formula & symmetry & method & result \\
\hline
Ni6RuAl5Si3 & R3m & r2SCAN & shear modulus 51 GPa; Young's modulus 140 GPa \\
Si4O7Te & P-3 & r2SCAN & volume 20.4 Å³ per atom \\